Computed values

We ran MGGAC on the (001) surface of In$_{2}$Al (No. 15) (11.1-Å-thick slab) (remark: doubtful) and found that its density of states within about 0.2 eV of the Fermi level is 0.460 states/eV per atom.

When MgZrNi$_{2}$ (No. 225) is calculated with BEEF-vdW, the density of states within about 0.2 eV of the Fermi level is 0.739 states/eV per atom and the mean Fermi velocity is 4.429 10⁵ m/s.